Simulation summary

r2SCAN with spin–orbit coupling run on CuPN2 in No. 122, valence-band holes finished: Seebeck coefficient α for a doping density of 1e+18/cm³ at 600 K = 868 μV/K, Seebeck coefficient α for a doping density of 1e+19/cm³ at 600 K = 670 μV/K, Seebeck coefficient α for a doping density of 1e+20/cm³ at 600 K = 472 μV/K, Seebeck coefficient α for a doping density of 1e+21/cm³ at 600 K = 275 μV/K
HSE06 with spin–orbit coupling run on α-aluminum(III) oxide, valence-band holes finished: Seebeck coefficient α for a doping density of 1e+18/cm³ at 900 K = 876 μV/K, Seebeck coefficient α for a doping density of 1e+19/cm³ at 900 K = 678 μV/K, Seebeck coefficient α for a doping density of 1e+20/cm³ at 900 K = 479 μV/K, Seebeck coefficient α for a doping density of 1e+21/cm³ at 900 K = 283 μV/K